First-principles data

- Cs2RbTlPd2S4 in No. 8: TASK computed band gap 1.6 eV
- silver gold aluminum oxide AgAuAl2O4 in No. 187, uniaxially strained by +1% along [0001]: ωB97X computed band gap 6.3 eV